First-principles data

At the r2SCAN with HSE06 band edges level, Vac$_{Ba}$ in Ba$_{3}$Y$_{2}$O$_{6}$ (I4/mmm, no. 139) (4e site at (0, 0, 0.18), most favorable growth conditions for the defect) shows a formation energy with Fermi level in mid gap of 0.33 eV.

According to hybrid DFT (HSE06), a (010)-oriented surface of Ag$_{2}$In$_{2}$SiS$_{6}$ (Cc, no. 9) (terminated by S (out of SiS$_{4}$), with SiS$_{3}$ (out of SiS$_{4}$) and Ag beneath, from the bulk band edges) has an electron affinity of 4.75 eV.

At the PBE0 level, Ge on Al's site next to Zn on Al's site in α-Al2O3 (R-3c) shows a metastable transition level above valence band (-2/-3) of 8.46 eV.

According to DFT (r2SCAN), a (211)-oriented surface of Na (Im$\bar{3}$m, no. 229) (terminated by a half layer of Na, with Na beneath) has an outer atoms move out from slab middle (Na) of -0.30 Å.